Computed values

## orthorhombic Mg2Si (space group Pnma, No. 62), uniaxial [001] strain of +1.6%
PBEsol results
electronic density of states near the Fermi level (within about 0.4 eV): 0.244 states/eV per atom
ΔE vs. the undeformed cell: 1.647 meV per atom
uniaxial stress (tension positive): 1.551 GPa

## tetragonal HfPd9Si2 (space group P4/mmm, No. 123)
LDA results
cell volume per atom: 14.1 A^3/atom